Formula; System; Method; Length of the shortest adsorbate-to-surface S-Co bond [Å]
SOCl₂ on clean Co(0001); coverage 1.19 per nm², reacted: split into S (on Co), O (on Co) and 2 × Cl (on Co), 1 S-O and 2 S-Cl bonds opened; rev-vdW-DF2; 2.17
MeSH adsorbed on bare CoSi2(111), ending in a Si-Co-Si trilayer; coverage 0.91 per nm², intact; RPBE; 2.29